According to HSE06 hybrid DFT, the point defect O_{C} in cubic diamond (C) (charge +1, 1 unpaired electron) (remark: from a small supercell, whose images affect the defect strongly) has an on-site force constant of O (softest direction) of 23.8 eV/Å², an on-site force constant of O (intermediate direction) of 30.1 eV/Å² and an on-site force constant of O (stiffest direction) of 30.1 eV/Å². At the HSE06 hybrid DFT level, interstitial O in wurtzite GaN (P63mc) (charge -2) shows an on-site force constant of O (softest direction) of 14.1 eV/Å², an on-site force constant of O (intermediate direction) of 22.0 eV/Å² and an on-site force constant of O (stiffest direction) of 22.0 eV/Å². At the r2SCAN meta-GGA level, the point defect O_{P} in B3 AlP (charge -1, O relaxed off the site) shows an on-site force constant of O (softest direction) of 4.5 eV/Å², an on-site force constant of O (intermediate direction) of 9.0 eV/Å² and an on-site force constant of O (stiffest direction) of 18.5 eV/Å². At the HSE06 hybrid DFT level, the point defect O_{As} in cubic AlAs (charge +1, O relaxed off the site) shows an on-site force constant of O (softest direction) of 5.7 eV/Å², an on-site force constant of O (intermediate direction) of 10.5 eV/Å² and an on-site force constant of O (stiffest direction) of 10.5 eV/Å². According to DFT (PBEsol), the point defect O_{C} in 4H-SiC (4H polytype, hexagonal (h) C site, neutral, O relaxed off the site) (remark: from a small supercell, whose images affect the defect strongly) has an on-site force constant of O (softest direction) of 5.6 eV/Å², an on-site force constant of O (intermediate direction) of 11.6 eV/Å² and an on-site force constant of O (stiffest direction) of 19.1 eV/Å². At the r2SCAN meta-GGA level, the point defect O_{As} in zinc blende GaAs (F4̄3m) (charge +1) shows an on-site force constant of O (softest direction) of 3.8 eV/Å², an on-site force constant of O (intermediate direction) of 9.7 eV/Å² and an on-site force constant of O (stiffest direction) of 9.7 eV/Å².